Calculated properties

We ran PBEsol ΔSCF on r2SCAN+rVV10 geometries on a Hf atom (in C8H13HfO; bonded to O and 6 C, and to 2 O of the surface) of the adsorbed product of the step O-H* + Hf(MeCp)2Me(OMe) → O-Hf(MeCp)Me(OMe)* + MeCpH on OH-terminated m-HfO2(-111) (terminal OH: 2.3 nm⁻², bridging OH: 2.3 nm⁻²) (surface coverage 0.76 nm⁻²) (remark: its lab check passed, but had no case like this; the product may have lower forms; less sure for a transition metal in a compound) and found that its Hf 4f7/2 binding energy shift relative to the substrate peak is -0.25 eV.